Simulation summary

HfPt2Ga in P63/mmc, -0.75% biaxial strain in the (11-20) plane
functional: SCAN+rVV10
average volume per atom: 16.2 A^3/atom

Zr₂WN in P6₃/mmc
functional: r2SCAN meta-GGA
formation energy: -0.69 eV per atom